DFT results

HSE06 on r2SCAN geometries predicts that bulk AlAs (F-43m) in which C substitutes for 6.25% of the As (N_C = 1.4×10²¹ cm⁻³) (periodic dopants in charge state q = 0, undoped lattice parameters from r2SCAN, w/o SOC) (remark: not checked against measurements) has a VBM energy of the doped crystal relative to the pristine VBM, after alignment at the host cores of 0.153 eV, a spectral weight PKm(k) of the valence band edge state of 96 %, a C character at the top of the valence band of 2.8 %, an EC(doped) − EC(undoped) with the host cores aligned of 0.024 eV, a conduction-band-edge spectral weight after doping of 89 % and a CBM weight on C of 2.3 %.

DFT (r2SCAN) predicts that BAs (F-43m) with S on 1.56% of the As sites (5.7×10²⁰ cm⁻³) (periodic array of neutral dopants, at the undoped r2SCAN lattice, no spin-orbit coupling) (remark: not checked against measurements) has a VBM energy of the doped crystal relative to the pristine VBM, after alignment at the host cores of -0.040 eV, a spectral weight PKm(k) of the valence band edge state of 99 %, a S character at the top of the valence band of 0.5 %, an EC(doped) − EC(undoped) with the host cores aligned of -0.069 eV, a conduction-band-edge spectral weight after doping of 96 % and a CBM weight on S of 3.8 %.

TASK on r2SCAN geometries gives cubic SrTiO3 (Pm-3m) with Sn on 3.7% of the Ti sites (6.2×10²⁰ cm⁻³) (periodic array of neutral dopants, at the undoped r2SCAN lattice, no spin-orbit coupling) (remark: not checked against measurements; forms that distort the whole host were lower) a VBM energy of the doped crystal relative to the pristine VBM, after alignment at the host cores of -0.013 eV, a spectral weight PKm(k) of the valence band edge state of 100 %, a Sn character at the top of the valence band of 0.0 %, an EC(doped) − EC(undoped) with the host cores aligned of 0.027 eV, a conduction-band-edge spectral weight after doping of 80 % and a CBM weight on Sn of 0.0 %.

DFT (r2SCAN) predicts that Cl-substituted anatase TiO2 (I41/amd) ([Cl] = 4.6×10²⁰ cm⁻³, 0.781% of O sites) (neutral dopants in periodic images, cell of undoped host at r2SCAN, Cs, no SOC) (remark: not checked against measurements; another form is close in energy, and other methods may prefer it) has a VBM energy of the doped crystal relative to the pristine VBM, after alignment at the host cores of -0.025 eV, a spectral weight PKm(k) of the valence band edge state of 96 %, a Cl character at the top of the valence band of 0.4 %, an EC(doped) − EC(undoped) with the host cores aligned of 0.027 eV, a conduction-band-edge spectral weight after doping of 97 % and a CBM weight on Cl of 0.1 %.

TASK on r2SCAN geometries gives heavily doped InP (F-43m) with 1.56% substitution of In by Sc ([Sc] = 3.1×10²⁰ cm⁻³) (periodically repeated neutral impurity, at the pure host's r2SCAN+rVV10 lattice constants, SOC not included) (remark: not checked against measurements) a VBM energy of the doped crystal relative to the pristine VBM, after alignment at the host cores of -0.031 eV, a spectral weight PKm(k) of the valence band edge state of 97 %, a Sc character at the top of the valence band of 0.9 %, an EC(doped) − EC(undoped) with the host cores aligned of 0.030 eV, a conduction-band-edge spectral weight after doping of 98 % and a CBM weight on Sc of 0.1 %.

TASK on r2SCAN geometries predicts that Si (Fd-3m) doped with 0.781 at.% substitutional O (3.9×10²⁰ cm⁻³) (neutral dopant superlattice, r2SCAN cell parameters of the undoped host, mm2 (C2v) symmetry at the dopant, SOC excluded) (remark: not checked against measurements) has a VBM energy of the doped crystal relative to the pristine VBM, after alignment at the host cores of -0.042 eV, a spectral weight PKm(k) of the valence band edge state of 90 %, an O character at the top of the valence band of 0.6 %, an EC(doped) − EC(undoped) with the host cores aligned of 0.003 eV, a conduction-band-edge spectral weight after doping of 93 % and a CBM weight on O of 0.6 %.

DFT (r2SCAN) predicts that GaAs (F-43m) with Sc on 1.56% of the Ga sites (3.4×10²⁰ cm⁻³) (periodic array of neutral dopants, at the undoped r2SCAN lattice, no spin-orbit coupling) (remark: not checked against measurements) has a VBM energy of the doped crystal relative to the pristine VBM, after alignment at the host cores of -0.034 eV, a spectral weight PKm(k) of the valence band edge state of 98 %, a Sc character at the top of the valence band of 1.7 %, an EC(doped) − EC(undoped) with the host cores aligned of 0.028 eV, a conduction-band-edge spectral weight after doping of 96 % and a CBM weight on Sc of 0.1 %.

LAK on r2SCAN+rVV10 geometries predicts that the 2H polytype of MoTe2 (P63/mmc) with bromine replacing 6.25% of the tellurium (1.6×10²¹ dopant atoms per cm³) (bulk, supercell with neutral dopants, fixed undoped r2SCAN+rVV10 lattice, Wyckoff site symmetry m, spin-orbit coupling omitted) (remark: not checked against measurements; another form is close in energy, and other methods may prefer it) has a VBM energy of the doped crystal relative to the pristine VBM, after alignment at the host cores of -0.073 eV, a spectral weight PKm(k) of the valence band edge state of 93 %, a Br character at the top of the valence band of 0.5 % and a valence band edge spin splitting (minority minus majority) of 0.064 eV.

DFT (r2SCAN) predicts that Si3Ge:N (P-4m2, [N] = 2.5×10²⁰ cm⁻³, 2.08% of Ge sites) (ordered alloy, periodic neutral dopants, undoped r2SCAN lattice, site symmetry m, no SOC) (remark: not checked against measurements; another form is close in energy, and other methods may prefer it) has a VBM energy of the doped crystal relative to the pristine VBM, after alignment at the host cores of -0.012 eV, a spectral weight PKm(k) of the valence band edge state of 94 %, a N character at the top of the valence band of 0.6 %, a valence band edge spin splitting (minority minus majority) of -0.007 eV, an EC(doped) − EC(undoped) with the host cores aligned of -0.021 eV and a conduction-band-edge spectral weight after doping of 66 %.

LAK on r2SCAN geometries gives heavily doped GaP (F-43m) with 1.56% substitution of Ga by Zn ([Zn] = 3.9×10²⁰ cm⁻³) (periodic dopants in charge state q = 0, undoped lattice parameters from r2SCAN, w/o SOC) (remark: not checked against measurements) a VBM energy of the doped crystal relative to the pristine VBM, after alignment at the host cores of 0.063 eV, a spectral weight PKm(k) of the valence band edge state of 95 %, a Zn character at the top of the valence band of 1.9 %, an EC(doped) − EC(undoped) with the host cores aligned of 0.032 eV, a conduction-band-edge spectral weight after doping of 99 % and a CBM weight on Zn of 0.3 %.

LAK on r2SCAN geometries gives heavily doped GaSb (F-43m) with 1.56% substitution of Sb by S ([S] = 2.7×10²⁰ cm⁻³) (periodically repeated neutral impurity, at the pure host's r2SCAN+rVV10 lattice constants, SOC not included) (remark: not checked against measurements) a VBM energy of the doped crystal relative to the pristine VBM, after alignment at the host cores of -0.039 eV, a spectral weight PKm(k) of the valence band edge state of 97 % and a S character at the top of the valence band of 0.4 %.

LAK on r2SCAN+rVV10 geometries predicts that substitutionally Cl-doped HfS2 (P-3m1, 5.56% of S sites, 1.7×10²¹ cm⁻³) (neutral dopants periodically arranged in the layered bulk, cell fixed to the undoped r2SCAN+rVV10 one, spin-orbit interaction omitted) (remark: not checked against measurements) has a VBM energy of the doped crystal relative to the pristine VBM, after alignment at the host cores of -0.143 eV, a spectral weight PKm(k) of the valence band edge state of 90 %, a Cl character at the top of the valence band of 1.3 %, an EC(doped) − EC(undoped) with the host cores aligned of -0.021 eV, a conduction-band-edge spectral weight after doping of 97 % and a CBM weight on Cl of 0.4 %.

TASK on r2SCAN geometries gives Si (Fd-3m) with Ti on 0.781% of the Si sites (3.9×10²⁰ cm⁻³) (periodic array of neutral dopants, at the undoped r2SCAN lattice, no spin-orbit coupling) (remark: not checked against measurements) a VBM energy of the doped crystal relative to the pristine VBM, after alignment at the host cores of -0.051 eV, a spectral weight PKm(k) of the valence band edge state of 95 %, a Ti character at the top of the valence band of 5.8 %, an EC(doped) − EC(undoped) with the host cores aligned of -0.088 eV, a conduction-band-edge spectral weight after doping of 60 % and a CBM weight on Ti of 48 %.

TASK on r2SCAN geometries gives InGaZnO4 (R3m) with Se on 11.1% of the Ga sites (1.4×10²¹ cm⁻³) (crystal with Ga and Zn in separate layers, periodic array of neutral dopants, at the undoped r2SCAN lattice, site symmetry m, no spin-orbit coupling) (remark: not checked against measurements; another form is close in energy, and other methods may prefer it) a VBM energy of the doped crystal relative to the pristine VBM, after alignment at the host cores of -0.008 eV, a spectral weight PKm(k) of the valence band edge state of 74 %, a Se character at the top of the valence band of 0.9 %, a valence band edge spin splitting (minority minus majority) of 0.009 eV, an EC(doped) − EC(undoped) with the host cores aligned of 0.340 eV and a conduction-band-edge spectral weight after doping of 83 %.

TASK on r2SCAN geometries predicts that GaSb (F-43m) with Ge on 3.12% of the Sb sites (5.5×10²⁰ cm⁻³) (periodic array of neutral dopants, at the undoped r2SCAN+rVV10 lattice, no spin-orbit coupling) (remark: not checked against measurements) has a VBM energy of the doped crystal relative to the pristine VBM, after alignment at the host cores of 0.062 eV, a spectral weight PKm(k) of the valence band edge state of 99 %, a Ge character at the top of the valence band of 2.2 %, an EC(doped) − EC(undoped) with the host cores aligned of 0.033 eV, a conduction-band-edge spectral weight after doping of 99 % and a CBM weight on Ge of 1.8 %.

TASK on r2SCAN geometries gives bulk BP (F-43m) in which Se substitutes for 3.12% of the P (N_Se = 1.3×10²¹ cm⁻³) (periodic dopants in charge state q = 0, undoped lattice parameters from r2SCAN, w/o SOC) (remark: not checked against measurements) a VBM energy of the doped crystal relative to the pristine VBM, after alignment at the host cores of -0.079 eV, a spectral weight PKm(k) of the valence band edge state of 99 %, a Se character at the top of the valence band of 1.5 %, an EC(doped) − EC(undoped) with the host cores aligned of -0.091 eV, a conduction-band-edge spectral weight after doping of 99 % and a CBM weight on Se of 3.2 %.